## amorphous mixed oxide of indium, gallium and zinc in the atomic proportions 1:3:6, O atom (bonded to 4 Zn; 3.80 Å from the defect) at an O vacancy (charge 0; the missing O was bonded to 2 Ga and 1 Zn; nearest metals Ga at 1.5 Å, Ga at 1.6 Å, Zn at 2.4 Å, Ga at 3.3 Å and Zn at 3.5 Å)
LAK on r2SCAN geometries results
remark: such values missed their lab check; a learned potential made the glass
¹⁷O quadrupolar coupling constant C_Q: 1.65 MHz

## TiN(111) with a full NH adlayer extending the nitrogen sublattice, C atom (in C7H13N2Ti; bonded to 3 H and N; one of 2 alike) of the adsorbed product of the step N-Ti(C5H5)(NMe2)2* + NH3 → N-Ti(C5H5)(NH2)(NMe2)* + HNMe2 (earlier: TiCp(NMe2)3 binds at N-H and loses NMe2 as HNMe2), at a coverage of 1.08/nm²
r2SCAN ΔSCF on r2SCAN+rVV10 geometries results
remark: not checked against measurements; an idealized termination; the product may have lower forms; the hole is probably overscreened in this small cell
core-level C 1s binding-energy shift (relative to C bonded to 3 H and N in gaseous TiCp(NMe2)3, after adding the adsorbate-free surface's work function): -1.77 eV
final-state (screening) part of the C 1s shift (relative to C bonded to 3 H and N in gaseous TiCp(NMe2)3, after adding the adsorbate-free surface's work function): -1.42 eV

## initially bare W(110), after adsorbing 10.6 I per nm², 0.85 nm² cell
r2SCAN+rVV10 results
remark: a rebuilt layer, which a real surface needn't reach; this method missed its lab check on level shifts
vacuum level relative to the Fermi level: 5.42 eV
shift in work function (ΔΦ) caused by the surface modification: 0.48 eV

## CH3OH(ads) → CH2OH(ads) + H(ads) on Ir(111) at a CO precoverage of 3.9 nm⁻², periodic surface cell of 1.03 square nanometres
harmonic transition-state theory on RPBE//rev-vdW-DF2 results
log10(k_rev/s⁻¹) at 300 °C, per site at unit coverages: 6.0

## reaction Ni(EtCp)2* + H* → Ni(EtCp)* + EtCpH* on Al-terminated NiAl(100), EtCpH: 1-ethylcyclopentadiene
harmonic transition-state theory on rev-vdW-DF2 results
remark: this method missed its lab check on barriers; the path may rise further; only an estimate, as no saddle converged
log10 of the forward reaction rate per site in s⁻¹ at unit coverages and 200 °C: 1.1
log10 of the forward reaction rate per site in s⁻¹ at unit coverages and 300 °C: 3.3
log10 of the forward reaction rate per site in s⁻¹ at unit coverages and 400 °C: 4.9
log10(k_rev/s⁻¹) at 300 °C, per site at unit coverages: -24.4

## gaseous AlH2(NMe3), name: dihydrido(trimethylamine)aluminium
binary-encounter-Bethe (BEB) theory on G0W0 levels//ωB97X-D3(BJ) results
remark: not checked against measurements
total electron ionization cross section at 50 eV: 15.5 Å²
total electron ionization cross section at 70 eV: 15.8 Å²
total electron ionization cross section at 100 eV: 15.0 Å²
total electron ionization cross section at 200 eV: 11.5 Å²
total electron ionization cross section at 500 eV: 6.56 Å²
total electron ionization cross section at 1000 eV: 3.94 Å²

## amorphous mixed oxide of indium, gallium and zinc in the atomic proportions 2:3:1, free of defects
DFT (r2SCAN) results
remark: such values missed their lab check; a learned potential made the glass
mean ¹⁷O QCC magnitude (C_Q, average of 8 quenched configurations): 4.15 MHz
mean absolute C_Q(¹⁷O), min. of 8 quenched samples: 3.93 MHz
mean absolute C_Q(¹⁷O), max. of 8 quenched samples: 4.36 MHz
1σ configurational spread of the mean ¹⁷O quadrupole coupling magnitude C_Q among 8 quenched configurations: 0.15 MHz
mean size of the quadrupole coupling C_Q of ⁶⁷Zn, mean over 8 quenched samples: 21.5 MHz
mean size of the quadrupole coupling C_Q of ⁶⁷Zn, lowest of 8 quenched samples: 19.2 MHz

## clean RuAl(110), ordered monolayer of the thiol C11H24OS (R-SH → RS* + ½ H2, R = 11-hydroxyundecyl)
optB88-vdW on rev-vdW-DF2 geometries results
remark: not checked against measurements; r2SCAN+rVV10's magnetism here may be an artefact; a small difference, which magnifies errors
ΔE per added molecule (3.19 → 3.99 molecules/nm², ΔE < 0 favorable): -3.8 eV
ΔE per added molecule (3.99 → 5.32 molecules/nm², ΔE < 0 favorable): -3.1 eV